| crystal | symmetry | system | functional | result |
|---|---|---|---|---|
| intermetallic Zr₄IrPt₇Ag₄ | C2/m, no. 12 | closely spaced impurity pair | r2SCAN | density of electronic states g(E) within roughly 0.4 eV on either side of the Fermi level 0.361 states/eV per atom |
| europium cadmium antimonide (EuCd₂Sb₂) | P3̄m1, no. 164 | (101̄1) facet, film 10.7 angstroms in thickness | PBEsol+SOC | work function φ 3.5 eV |